When ZnCdO2 (R3m, #160) is calculated with DFT (PBEsol), the lattice constant a is 3.366 Å, the lattice constant c is 17.02 Å, the density is 6.258 g/cm³, the mean distance to the nearest neighbour is 2.018 Å and the shortest distance between two atoms is 1.937 Å.
We ran DFT (PBEsol) on Al on the Si site in Ir4SiGe3 (R3, #146) (1/4 substitution) and found that its lattice constant a is 6.858 Å, its lattice constant c is 8.326 Å, its mean distance from the doped site to its 13 nearest neighbours is 2.792 Å and its change in volume per atom is 0.288 %.
We ran DFT (PBE) on La on the Mg site (site 2 of 3) in Zn5Mg3O8 (Imm2, #44) (1/6 substitution) and found that its lattice constant a is 6.724 Å, its lattice constant b is 7.930 Å, its lattice constant c is 8.087 Å, its mean distance from the doped site to its 4 nearest neighbours is 2.275 Å and its change in volume per atom is 4.751 %.
We ran r2SCAN meta-GGA on Y substituting for Ba (site 2 of 2) in Ba3P4 (Cc) (1 in 12) and found that its lattice constant a is 6.054 Å, its lattice constant b is 18.20 Å, its lattice constant c is 8.075 Å, its mean distance from the doped site to its 8 nearest neighbours is 3.096 Å and its change in volume per atom is -2.968 %.